Computed values

[CAM-B3LYP] Rb2LaBiTe2S2 [P2/m] (remark: doubtful: the cell and its end members may not have kept one structure): enthalpy of mixing ΔH_mix from the P2/m end members Rb2LaBiTe4 and Rb2LaBiS4 = 37.22 meV/atom